First-principles data

| Compound | Space group | System | Theory | Result |
|---|---|---|---|---|
| ZrTiO4 | C2/m | - | DFT-PBEsol | cell volume per atom 13.2 Å3/atom |
| CrSBr | Pmmn | two-dimensional crystal, layer count 1 | DFT (LDA) | electron affinity 5.71 eV |